Simulation summary

Calculations on half-Heusler yttrium palladium bismuthide with GGA-PBE yield an atomic volume of 25.4 Å3/atom.

Calculations on NiSnBr6 (space group R3) with LDA yield an atomic volume of 25.8 Å3/atom.